According to hybrid DFT (HSE06), a neutral arsenic-site vacancy (site 2 of 3) in GaAl6P4As3 (R3m) (supercell of 42 atoms) (remark: doubtful) has a net spin moment of the cell of 1 μB.
According to DFT (r2SCAN), a zinc substitutional on copper in Rb2CuTaSe4 (P-1) (site fraction 1/4) has a net spin moment of the cell of 1 μB and a largest spin moment on one atom of 0.226 μB.
According to rVV10, a neutral bromine-site vacancy (site 3 of 8) in Ca2HfThBr12 (Pmm2) (supercell of 32 atoms) has a net spin moment of the cell of 1 μB and a largest spin moment on one atom of 0.232 μB.
At the DFT (PBEsol) level, a neutral oxygen interstitial in Mg6MnO8 (Fm-3m) (supercell of 30 atoms) shows a net spin moment of the cell of 6 μB and a largest spin moment on one atom of 2.513 μB.
At the HLE17 level, Sb substituting for Te in Na3TeF (R-3m) (1 in 7) shows a net spin moment of the cell of 0.991 μB and a largest spin moment on one atom of 0.307 μB.
According to TASK, a neutral Ca interstitial in CaI2 (R-3m) (36-atom cell) (remark: doubtful: the moment doesn't fit the electron count, so bands are partly filled on this k-mesh) has a net spin moment of the cell of 0.999 μB and a largest spin moment on one atom of 0.114 μB.
According to HSEsol, a rubidium substitutional on barium in BaCu4O4 (P4/nbm) (site fraction 1/4) has a net spin moment of the cell of 9 μB and a largest spin moment on one atom of 0.447 μB.
According to DFT (PBEsol), a nitrogen substitutional on oxygen in Mg2SiO4 (I-42d) (site fraction 1/24) has a net spin moment of the cell of 1 μB and a largest spin moment on one atom of 0.558 μB.
According to DFT (r2SCAN), a neutral hafnium-site vacancy in Hf2Fe2Zn (P4/mbm) (supercell of 30 atoms) (remark: doubtful) has a net spin moment of the cell of 22.37 μB.
At the DFT (PBEsol) level, a gold substitutional on lead in SrPbHf2O6 (Amm2) (site fraction 1/4) shows a net spin moment of the cell of 1 μB and a largest spin moment on one atom of 0.473 μB.
According to optB86b-vdW, a sodium substitutional on calcium in powellite (CaMoO4) (site fraction 1/8) (remark: doubtful) has a net spin moment of the cell of 0.453 μB and a largest spin moment on one atom of 0.022 μB.
At the DD-r2SCANH level, an antimony substitutional on tellurium in Ba2Ag2SeTeF2 (P4mm) (site fraction 1/4) (remark: doubtful) shows a net spin moment of the cell of 1 μB.
According to optB86b-vdW, a cadmium substitutional on copper in elpasolite Rb2NaCuF6 (site fraction 1/4) (remark: doubtful: the moment doesn't fit the electron count, so bands are partly filled on this k-mesh) has a net spin moment of the cell of 6.508 μB and a largest spin moment on one atom of 1.015 μB.
According to DFT (r2SCAN), a gallium substitutional on cadmium (site 2 of 2) in CdHgZnTe3 (P3m1) (site fraction 1/8) (remark: doubtful: the moment doesn't fit the electron count, so bands are partly filled on this k-mesh) has a net spin moment of the cell of 0.556 μB and a largest spin moment on one atom of 0.120 μB.
At the TM level, a copper substitutional on magnesium in MgZn2Se3 (I-4m2) (Cu doping level: 20%) shows a net spin moment of the cell of 0.911 μB and a largest spin moment on one atom of 0.279 μB.
According to optB86b-vdW, Te substituting for Al in zinc-blende AlP (F-43m) (6.25% Te) (remark: doubtful) has a net spin moment of the cell of 0.007 μB and a largest spin moment on one atom of 0.000 μB.
According to DFT (LDA), a neutral germanium-site vacancy (site 1 of 2) in ordered Ge0.75Si0.25C (P-6m2) (supercell of 32 atoms) (remark: doubtful: the moment doesn't fit the electron count, so bands are partly filled on this k-mesh) has a net spin moment of the cell of 1.798 μB and a largest spin moment on one atom of 0.160 μB.
According to DFT (PBEsol), a neutral lithium-site vacancy in Na2Li2HfO4 (C2/m) (supercell of 27 atoms) has a net spin moment of the cell of 1 μB and a largest spin moment on one atom of 0.159 μB.
At the DFT (r2SCAN) level, a magnesium substitutional on sodium (6-fold site) in Fr2Na3I5 (C2/m) (site fraction 1/9) shows a net spin moment of the cell of 1 μB.
At the TASK level, a cadmium substitutional on indium (site 3 of 3) in In3Ga3AlP7 (R3m) (site fraction 1/9) (remark: doubtful: the moment doesn't fit the electron count, so bands are partly filled on this k-mesh) shows a net spin moment of the cell of 0.554 μB and a largest spin moment on one atom of 0.052 μB.
According to DFT (PBEsol), a scandium substitutional on cadmium in chalcopyrite CdSnP2 (site fraction 1/8) (remark: doubtful) has a net spin moment of the cell of 0.356 μB and a largest spin moment on one atom of 0.098 μB.
According to DFT (r2SCAN), a chlorine substitutional on tellurium in stannite-type Cu2HgSiTe4 (site fraction 1/16) has a net spin moment of the cell of 1 μB and a largest spin moment on one atom of 0.288 μB.
According to TASK, an aluminum substitutional on cobalt in CdCo2F6 (P-31m) (site fraction 1/6) has a net spin moment of the cell of 14 μB and a largest spin moment on one atom of 2.680 μB.
At the WC level, a platinum substitutional on sodium in RbNaS (P4/nmm) (site fraction 1/8) shows a net spin moment of the cell of 1 μB and a largest spin moment on one atom of 0.459 μB.